Simulation summary

- Ta₂NbN₃ (P6̄2m, #189): PBEsol formation energy -1.34 eV/atom